| formula | functional | shortest bond from adsorbate C to surface Ru [Å] | longest C-C bond length within the adsorbate [Å] |
|---|---|---|---|
| cyclo[C(C(C)$_2$)CHCHC(CH$_2$)CHCH]* on Ru(0001) | rev-vdW-DF2 | 1.99 | 1.50 |